Simulation summary

r2SCAN+rVV10 gives a film of Co (110) (Fm-3m) on GaSb (110) (F-43m) a shortest nearest-neighbor distance across the interface of 2.46 Å and an interface dipole (ID) of 0.09 eV.

r2SCAN+rVV10 predicts that P63/mmc Be(10-10) on R-3c GaBO3(10-14) has a shortest nearest-neighbor distance across the interface of 1.64 Å and an interface dipole (ID) of 0.19 eV.

r2SCAN+rVV10 predicts that I4/mcm Ta2B(101) on P63/m Si3N4(10-10) (remark: this method failed a lab check: work of separation) has a W_sep of 3.47 J/m².

HSE06 + SOC predicts that ZnMgS (Zn fraction 0.375)/ZnS0.6875Se0.0625Te0.25 on a (001) Zn0.375Mg0.625S substrate has a CBO (ZnS0.6875Se0.0625Te0.25 − Zn0.375Mg0.625S) of -0.152 eV, a VBO (Zn0.375Mg0.625S − ZnS0.6875Se0.0625Te0.25) of -1.513 eV, a theoretical band gap Eg of Zn0.375Mg0.625S of 3.982 eV and a theoretical band gap Eg of ZnS0.6875Se0.0625Te0.25 of 2.317 eV.

r2SCAN+rVV10 with HSE06 band edges gives the MgH2 (110) (P42/mnm)/LuNiSb (110) (F-43m) interface a VBO (MgH2 − LuNiSb) of -3.62 eV and a CBO (MgH2 − LuNiSb) of 0.92 eV.

HSE06 with r2SCAN's spin-orbit shift gives Mo0.25W0.75Se2 on SnSe2 a theoretical band gap Eg of SnSe2 of 1.452 eV and a theoretical band gap Eg of Mo0.25W0.75Se2 of 1.741 eV.

r2SCAN+rVV10 gives Ba(110) on Al-ended Ti2AlN(0001) (211 MAX structure) a W_sep of 1.51 J/m², a work of adhesion (capped at twice the metal surface energy) of 0.80 J/m², a contact angle of 0 deg and an equilibrium interface separation deq of 2.82 Å.

r2SCAN+rVV10 gives Pm-3m Ti3InN(110) on Fddd RuAl2(001) (remark: this method failed a lab check: work of separation) a W_sep of 3.91 J/m².

r2SCAN+rVV10 with HSE06 band edges gives a Tc (10-11) (P63/mmc) contact to Rh2O3 (100) (Pbcn) (remark: this method failed a lab check: a barrier's change between two metals on one substrate) a Schottky barrier to the conduction band of 0.88 eV and a Schottky barrier to the valence band of 1.68 eV.

r2SCAN+rVV10 predicts that a film of CdGeAs2 (110) (I-42d) on BaTiO3 (110) (P4mm) has a W_sep of 0.96 J/m², a shortest nearest-neighbor distance across the interface of 1.87 Å and an interface dipole (ID) of 1.42 eV.

r2SCAN+rVV10 predicts that Amm2 BaTiO3(100) on Fd-3m MgAl2O4(100) has a shortest nearest-neighbor distance across the interface of 1.77 Å.

r2SCAN+rVV10 with HSE06 band edges predicts that a Ta6S (001) (C2/c) contact to MgF2 (101) (P42/mnm) (remark: this method failed a lab check: a barrier's change between two metals on one substrate) has a Schottky barrier to the conduction band of 2.37 eV and a Schottky barrier to the valence band of 7.26 eV.